## Ni2CoTa (space group #59)
RPA@r²SCAN results
energy relative to the Amm2 phase: 28.84 meV per atom

## zinc-blende Sn0.5Ge0.5
GFN1-xTB (tight binding) results
energy relative to the Amm2 phase: 204.1 meV per atom

## tetragonal BTO (space group #99)
MACE-MPA-0 (machine-learned potential) results
energy relative to the Amm2 phase: 2.73 meV per atom

## KLaHf2O6 (space group Amm2), started as Cm
LAK results
remark: doubtful: it includes the strain energy of another functional's geometry
energy relative to the Amm2 phase: -0.010 meV per atom